DFT results

compound; symmetry; case; theory; result
NaAsS2; P21/c, #14; -; r2SCAN+rVV10; "elongation of the equilibrium shape 1.72; flatness of the equilibrium shape 1.032; share of the equilibrium shape on its main form of face 32 %; mean surface energy of the equilibrium shape 0.29 J/m²; formation energy of a 5 nm particle -0.659 eV per atom; sphericity of the equilibrium shape 0.84"
ScMoSi; P-62m; (21-30) surface; r2SCAN meta-GGA; surface energy 2.13 J/m²